DFT results

DFT-r2SCAN gives Ba3SrAu2O (space group Immm) a DOS near EF (about ±0.4 eV) of 0.722 states/eV per atom.

DFT-PBEsol gives substitutional Ag on the Rh site (AgRh) (next to 10 Ir and 2 Rh) in Ir5Rh3 (space group Cmmm, No. 65) (1 of 12 replaced) a DOS near EF (about ±0.4 eV) of 1.096 states/eV per atom.

optB88-vdW gives Hf2N6Ti3Zr (space group P3m1, No. 156) a DOS near EF (about ±0.4 eV) of 0.331 states/eV per atom.

HSE03 gives substitutional Ba on the Sr site (BaSr) (3-fold site) in AgSr2 (space group C2/m, No. 12) (1 of 24 replaced) a DOS near EF (about ±0.4 eV) of 0.744 states/eV per atom.